formula; symmetry; system; experiment; theory; remark; result
ZrMoCN; R3m; -; -; r2SCAN; -; volume 11 Å³/atom
MgTcF₆; R3̄; P = 20 GPa; -; PET-MAD-S 1.6 (machine-learned potential); -; volume 10 Å³/atom
NbNi₈; I4/mmm; -; -; SevenNet-0 (machine-learned potential); without LO-TO splitting; highest phonon wavenumber at q = 0 (without LO–TO splitting) 268 cm^-1
CuAg3Hg2Si2S8; P1; at 1.5 GPa; -; PBEsol; -; electron effective mass m* 0.15 m_e
Co₂Pt₄AuCu; P4mm; +1.5% isotropic strain within the (110) plane; -; PBEsol; -; relative change in the (110) interplanar spacing -1.836 %
RuNiCu₅Al; Pmm2; -; -; r2SCAN; -; calculated band gap 0.0 eV
C₆H₈Cl₆Cu₂N₄; P1̄; -2.4% isotropic strain within the (001) plane; -; r²SCAN+D3(BJ); "not the ground state; doubtful"; mh* (harmonic average over directions) 1.512 m_e
tetragonal Zn₂TiO₄; -; +0.75% isotropic strain within the (001) plane; unstrained Zn2TiO4 (cubic inverse spinel, Fd-3m): optical gap = 3.56 eV (direct Tauc plot, phase assigned within multiphase powder, diffuse reflectance Tauc plot); HSE06; -; "calculated minimum direct energy gap 4.252 eV; E_strained − E_unstrained 0.646 meV/atom; average in-plane normal stress (+ tensile, − compressive) 1.514 GPa"
TiCoNi₂; P4/mmm; -; -; PBEsol; -; volume 11 Å³/atom
MgZn₃Se₄; P4̄m2; -; -; r2SCAN; -; "mh* (harmonic average over directions) 0.355 m_e; Voigt–Reuss–Hill shear modulus 26.04 GPa; isotropic Young's modulus in the Voigt–Reuss–Hill (VRH) scheme 68.40 GPa; elastic constant C11 104.4 GPa; elastic constant C12 28.23 GPa"
Ca₃HfTiO₇; I4mm; P = 12 GPa; -; r2SCAN; -; mh* (harmonic average over directions) 1.310 m_e
PbVS3; Cmc21; spins alternating (100) planes; -; HSE06; -; magnetization M 0.0 μ_B/atom
CdF₂; -; two-dimensional structure; -; PBEsol; -; enthalpy of formation -2.1 eV atom⁻¹
Ir₇Ni₃; C2/m; -; -; PBEsol; doubtful; magnetization M 0.1 μ_B/atom
CuCPS; R3m; R3m atomic arrangement with 40% mixed pairs; -; r2SCAN; -; "lattice constant a 3.866 Å; unit-cell edge length c 18.17 Å; theoretical density 2.936 g/cm^3; mean NN distance 1.735 Å"
Hf2Mn3Ir; R-3m; spins up-up-down; -; MS-B86bl; -; "density of states within about 0.2 eV of the Fermi energy 0.790 states/eV per atom; degree of spin polarisation around EF 0.93 %; maximum atom-resolved spin moment 2.234 Bohr magnetons"